Simulation summary

crystal  symmetry  case  theory  remark  result  experiment
BaPd₂Ga₂  C2/c, monoclinic  -  DFT-r2SCAN  -  cell volume per atom 22.5 Å³ per atom  -
ordered Ba₀.₂₅Ca₀.₇₅Te  R3̄m, rhombohedral  -  DFT-HSE06  -  computed smallest direct gap 3.02 eV  -
SrCa2Sb2  Pnma  -  DFT-HSE06  -  computed bandgap 1.27 eV  -
B2 PdBe(110)  Pm3̄m, cubic  -  DFT-r2SCAN  -  workfunction 5.07 eV  -
RhTeCl  P3̄m1, trigonal  -  vdW-DF-cx  -  E_form -0.55 eV/atom  -
Si: silicon with 2 P added and 3 Si removed, in charge state +1, structure ddafbe  -  -  DFT-r2SCAN  -  energy relative to the starting structure -0.78 eV  -
Li₂BaSiSe₄  I4̄2m, tetragonal  -  DFT-HSE06  -  computed bandgap 2.84 eV  band gap = 2.47 eV (tetragonal)
WS₂:Nb ([Nb] = 10^20.4 cm⁻³, growth temperature 700 °C, anion share 0.7)  -  -  VASP (PBEsol)  an upper limit  log₁₀ of the charge carried by compensating defects in e per cm³ 12  -
Rh₃B₂Bi  P6̄m2, hexagonal  -  r2SCAN+rVV10  -  D_calc 11.06 g/cm³; E_coh 5.72 eV/atom; DOS at the Fermi level 0.18 per eV per atom  -
diamond NV⁻ colour centre  -  -  Ours   (r2SCAN)  -  zero-phonon line 2.009 eV; Huang–Rhys S factor 2.58; spontaneous emission lifetime 22.9 ns; z component of the Stark dipole 2.55 D  -
Er₂NiSn₆  Cmmm, orthorhombic  -  DFT-r2SCAN  -  E_form -0.46 eV/atom  -
L-Mg₂NF  -  ion: Mg, by: vacancy  the learned potential PET-MAD (on structures that it relaxed and DFT didn't)  -  vacancy-mediated Mg migration barrier (MLIP) 0.56 eV; E_m(V_Mg) for 3D percolation (MLIP) 1.93 eV  -
Rb₂Pb₂O₃  I2₁3, cubic  -  DFT-r2SCAN  -  D_calc 6.25 g/cm³; energy relative to competing phases -58 meV atom⁻¹; E_coh 3.63 eV/atom  -
HgCd₂F₆  P3̄m1, trigonal  -  r2SCAN+rVV10, averaged at 300 K  -  average effective mass of holes 4.22 mₑ  -
RhPdSi₂(012)  P2₁/m, monoclinic  -  RPBE  -  RPBE-calculated hydrogen adsorption energy ΔE_H* -0.59 eV; RPBE-calculated adsorption energy E_ads for CO -0.81 eV; RPBE adsorption energy of H relative to that of CO 0.22 eV  -
ThRh₂Si₂(001)  I4/mmm, tetragonal  -  DFT-r2SCAN  -  surface energy 1.80 J m-2  -